DFT results

When triclinic Cu<sub>2</sub>ZnGeTeS<sub>3</sub> (space group #1) (carriers: electrons) is calculated with DFT-HSE06, the HSE06 electron effective mass along the lightest direction is 0.25 m0, the maximum eigenvalue of the electron effective mass tensor at the HSE06 level is 0.33 m0, the assured conduction-band density of states effective mass at the HSE06 level is 0.20 m0, the electron Fermi-surface complexity factor calculated with the HSE06 hybrid functional is 1.2, the assured electron complexity factor (HSE06) is 0.9 and the smallest HSE06-calculated vertical energy difference between the electron band and the next band near the CB edge is 1.08 eV. We ran DFT-HSE06 on tetragonal MgGa<sub>2</sub>SnAs<sub>4</sub> (space group #121) (carriers: electrons) and found that its HSE06 electron effective mass along the lightest direction is 0.08 m0, its maximum eigenvalue of the electron effective mass tensor at the HSE06 level is 0.08 m0, its assured conduction-band density of states effective mass at the HSE06 level is 0.08 m0, its electron Fermi-surface complexity factor calculated with the HSE06 hybrid functional is 0.9, its assured electron complexity factor (HSE06) is 0.9 and its smallest HSE06-calculated vertical energy difference between the electron band and the next band near the CB edge is 0.82 eV. When In2TiO5 (space group Pnma) (carriers: electrons) is calculated with DFT-HSE06, the HSE06 electron effective mass along the lightest direction is 0.30 m0, the maximum eigenvalue of the electron effective mass tensor at the HSE06 level is 0.36 m0, the assured conduction-band density of states effective mass at the HSE06 level is 0.32 m0, the electron Fermi-surface complexity factor calculated with the HSE06 hybrid functional is 1, the assured electron complexity factor (HSE06) is 1 and the smallest HSE06-calculated vertical energy difference between the electron band and the next band near the CB edge is 0.79 eV. We ran DFT-HSE06 on monoclinic In<sub>2</sub>TeS<sub>4</sub> (space group #12) (carriers: both) and found that its HSE06 electron effective mass along the lightest direction is 0.14 m0, its maximum eigenvalue of the electron effective mass tensor at the HSE06 level is 0.58 m0, its assured conduction-band density of states effective mass at the HSE06 level is 0.28 m0, its electron Fermi-surface complexity factor calculated with the HSE06 hybrid functional is 1.2, its assured electron complexity factor (HSE06) is 1.2 and its smallest HSE06-calculated vertical energy difference between the electron band and the next band near the CB edge is 1.2 eV.